Simulation summary

## Y2Sc2InN5(110) slab in I4/mmm, 4.8 Å thick layer
LDA results
ionization energy: 3.75 eV